DFT results

| formula | space group | system | method | result |
|---|---|---|---|---|
| ordered AgCl$_{0.8}$Br$_{0.2}$ | No. 139 | - | PET-OMat-S (machine-learned potential) | volume per atom 22.6 Å^3/atom |
| Ti$_{3}$VC$_{2}$N$_{2}$ | No. 166 | -1.6% uniaxial strain along [0001] | PET-OMAD-S (machine-learned potential) | ΔE vs. the undeformed cell 2.769 meV atom⁻¹; stress along the uniaxial loading direction (positive for tension) -5.859 GPa |
| W2S3Te | P3m1 | - | hybrid DFT (HSE06) | calculated lowest direct bandgap 1.318 eV |
| TiPtNi2Si8 | Cmmm | - | PET-OMat-S (machine-learned potential) | volume per atom 14.8 Å^3/atom |